First-principles data

Task: estimate the rVV10 result for Si2H2Cl4 (P21/c).
Answer: volume 22.3 Å3/atom

Task: estimate the PBEsol result for Sm6O6TeS2 (P-31m).
Answer: total magnetic moment per atom 2.00 Bohr magnetons per atom

Q: What does HSE06 give for Zr2CoNi3Ge3 (zirconium cobalt nickel germanide) (Amm2) (under biaxial strain of +2% in the (001) plane)?
A: The calculated band gap E_g is 0.00 eV.

Q: What does HSE06 give for CuBC4N4 (P-43m) (under biaxial strain of -2% in the (110) plane)?
A: The calculated E_g (direct) is 4.904 eV, the elastic strain energy is 2.145 meV/atom and the average in-plane stress (tensile positive) is -0.949 GPa.

Q: What does PET-OMat-S (machine-learned potential) give for the Gd-Ag-In compound Gd2Ag2In (P4/mbm)?
A: The modulus of rigidity (Hill average) is 19.75 GPa, the Young's modulus E in the Hill approximation is 53.18 GPa, the elastic stiffness c11 is 73.94 GPa, the elastic stiffness c12 is 48.34 GPa, the elastic stiffness c13 is 50.48 GPa and the elastic stiffness c33 is 72.01 GPa.

Task: estimate the HSE06 result for HgCN2 (P21/c) (at 4 GPa).
Answer: calculated band gap E_g 2.98 eV

Q: What does MACE-MPA-0 (machine-learned potential) give for the Mo-Co-Ti compound MoCo2Ti (I4/mmm)?
A: The bulk modulus B is 192 GPa.

Q: What does r2SCAN+rVV10 give for KPb2F5 (potassium lead fluoride) (I4/mmm)?
A: The volume is 17.0 Å3/atom.

Task: estimate the PET-OMAD-S+D3(BJ) (machine-learned potential) result for B7N3P3As (Imm2) (+1.6% axial strain in the [001] direction).
Answer: volume 9.1 Å3/atom

Q: What does r2SCAN give for TaNb2MoAs4 (tantalum niobium molybdenum arsenide) (Pmm2)?
A: The volume is 17.2 Å3/atom.

Q: What does HSE06 give for Pd2AsTe3 (P-3m1)?
A: The volume is 23.0 Å3/atom.

Task: estimate the rev-vdW-DF2 result for Tl2SnF2Cl4 (C2/m) (under biaxial strain of -1% in the (001) plane).
Answer: volume 24.6 Å3/atom

Task: estimate the rev-vdW-DF2 result for Mo3VS8 (molybdenum vanadium sulfide) (P-6m2) (under biaxial strain of +1.5% in the (0001) plane).
Answer: total magnetic moment per atom 0.06 Bohr magnetons per atom

Q: What does PET-OMat-S (machine-learned potential) give for Sc2ZrTaN4 (scandium zirconium tantalum nitride) (P2/m)?
A: The heat of formation is -1.75 eV/atom.

Task: estimate the LDA result for LaSH (P-6m2) (at p = 3 GPa).
Answer: electron effective mass m* 0.35 m₀

Q: What does r2SCAN give for Y2NiGe3 (yttrium nickel germanide) (P6/mmm) (under biaxial strain of +1.5% in the (11-20) plane)?
A: The volume is 20.0 Å3/atom.

Task: estimate the PET-MAD-S 1.6+D3(BJ) (machine-learned potential) result for C2H12Ga2N2 (P21/c).
Answer: volume 9.5 Å3/atom

Q: What does LDA give for Zn4InGaO7 (zinc indium gallium oxide) (P63/mmc)?
A: The calculated E_g (direct) is 0.987 eV.

Task: estimate the r2SCAN+D3(BJ)-ATM+SOC result for AuGaF5 (gold gallium fluoride) (P4/n) (remark: doubtful: differences from other cells or methods may come from unequal k-meshes, smearings or other settings).
Answer: D(E) averaged from about 0.4 eV below to about 0.4 eV above E_F 0.174 states/eV per atom

Task: estimate the PET-OMat-S (machine-learned potential) result for Ag2HgSnS2Se2 (Cm).
Answer: bulk modulus B 46 GPa

Q: What does SG4 give for Cu2ZnY2S5 (copper zinc yttrium sulfide) (Cm) (remark: doubtful: it includes the strain energy of another functional's geometry)?
A: The heat of formation is -1.05 eV/atom.

Task: estimate the PBEsol result for EuCu4P3 (europium copper phosphide) (P4/mmm).
Answer: heat of formation -0.52 eV/atom

Task: estimate the BEEF-vdW result for the Fe-Pd-Ni compound Fe3PdNi12 (P4/mmm) (+4.5% shear deformation between [001] and [110]).
Answer: total magnetic moment per atom 1.01 Bohr magnetons per atom

Q: What does HISS give for Ag3Mn3VS8 (silver manganese vanadium sulfide) (R-3m) (under biaxial strain of +0.75% in the (0001) plane)?
A: The calculated band gap E_g is 0.00 eV.

Task: estimate the r2SCAN result for Ba3In2O6 (barium indium oxide) (I4/mmm) (+0.75% axial strain in the [100] direction).
Answer: electron effective mass m* 0.35 m₀

Task: estimate the rVV10 result for Xe (Fm-3m) (at p = 4 GPa).
Answer: volume 41.3 Å3/atom

Task: estimate the LDA result for Ba2SbSiAs (P21/m) (remark: doubtful).
Answer: D(E) averaged from about 0.2 eV below to about 0.2 eV above E_F 0.192 states/eV per atom

Task: estimate the r2SCAN+D3(BJ) result for Cu2Te (copper telluride) (Cmcm) (+2% (010) biaxial strain, out-of-plane dimension fixed).
Answer: D(E) averaged from about 0.2 eV below to about 0.2 eV above E_F 0.410 states/eV per atom, elastic strain energy 3.383 meV/atom and average in-plane stress (tensile positive) 1.270 GPa

Task: estimate the PBEsol result for Sc3CoPb3Ge2 (scandium cobalt lead germanide) (P-62m).
Answer: heat of formation -0.27 eV/atom

Q: What does SevenNet-l3i5 (machine-learned potential) give for Ti4MnMoNi2 (P4/mmm)?
A: The elastic stiffness c44 is 46.11 GPa, the VRH Poisson's ratio is 0.388, the longitudinal wave velocity of the polycrystalline aggregate is 5.918 km s⁻¹, the transverse sound velocity v_t of the polycrystalline aggregate is 2.529 km s⁻¹ and the Θ_D (elastic) is 352.1 K.

Task: estimate the v2-sregTM result for HfZrB (hafnium zirconium boride) (P2/m).
Answer: D(E) averaged from about 0.4 eV below to about 0.4 eV above E_F 0.610 states/eV per atom

Q: What does DD-r2SCANH give for SrTlO6I (P312) (-3% axial strain in the [1-100] direction)?
A: The calculated E_g (direct) is 4.673 eV.